First-principles data

Q: What does N12-SX give for Ca<sub>4</sub>Al<sub>3</sub>GaO<sub>10</sub> (space group Cm, No. 8) (remark: doubtful: it includes the strain energy of another functional's geometry)?
A: The alloy formation enthalpy from the Ima2 parent compounds Ca<sub>2</sub>Ga<sub>2</sub>O<sub>5</sub> and Ca<sub>2</sub>Al<sub>2</sub>O<sub>5</sub> is -4.910 meV per atom.